Simulation summary

Formula; Symmetry; System; Method; Remark; E(4+/2+) - E_VBM [eV]; E_CBM - E(4+/2+) [eV]
Sr₂MgTeO₆; C2/m, #12; antisite Te on the Mg sublattice (TeMg); r²SCAN with HSE06 band edges; further charges may be stable; 1.86; 2.73